{"compound": "amorphous multicomponent oxide with In, Ga and Zn cations in a mole ratio of 4:1:1", "system": "O atom (bonded to 2 In and 1 Ga; 2.85 Å from the defect) at an O vacancy holding one H (charge +1; as H on metal; the missing O was bonded to 1 In and 2 Ga; nearest metals Ga at 1.8 Å, In at 2.3 Å, Ga at 2.7 Å, In at 3.6 Å and In at 3.6 Å)", "method": "r²SCAN", "remark": "such values missed their lab check; a learned potential made the glass", "C_Q(¹⁷O) [MHz]": 3.45, "quadrupole asymmetry parameter η": 0.15}